Simulation summary

Crystal  Space group  Method  Result
MgO13Sr4V3  P-1, No. 2  r²SCAN+U  modulus of rigidity 31 GPa; E 79 GPa
AlNiO2  C2/m, No. 12  r²SCAN  largest atom-resolved magnetic moment 0.85 μ_B; magnetic polarization J 0.00 T; energy of the lowest non-ferromagnetic order relative to the ferromagnetic state -18 meV per magnetic atom
CsNb3Sb4Sn  P6/mmm, No. 191  r²SCAN+rVV10  bulk modulus K 34 GPa
KMg2V4Si8O24  P2/m  r²SCAN  V/N 12.2 Å^3/atom